First-principles data

| Compound | Space group | Method | V/N [A^3/atom] |
|---|---|---|---|
| La2BiSbO4Te2 | Amm2 | SevenNet-l3i5 (machine-learned potential) | 21 |
| SrPtAg4 | P-6m2 | SevenNet-l3i5 (machine-learned potential) | 22 |